First-principles data

* adsorbed iodine atom on a ruthenium (0001) surface already carrying 1.9 cyclopentadienyl ligands per square nanometer, supercell area of 1.59 nm²: rev-vdW-DF2 minimum adsorbate–surface I–Ru distance 2.75 Å